MoOF(ads) → MoF(ads) + O(ads) on Mo(110) at a C precoverage of 8.9 nm⁻², cell cross-section 1.12 nm^2 by rev-vdW-DF2 (remark: the layer has a lower arrangement that the search missed; the surface itself rearranges; the layer rearranges into a higher form than its reference, and a lower one may exist; may include a further rebuilding of the surface) => Mo-O distance in the transition state (breaking bond) 3.21 Å, magnitude of the transition state's imaginary frequency (rigid slab) 110 cm-1, net Bader charge on the adsorbate in the transition state -0.71 e, zero-point correction to the forward barrier -0.01 eV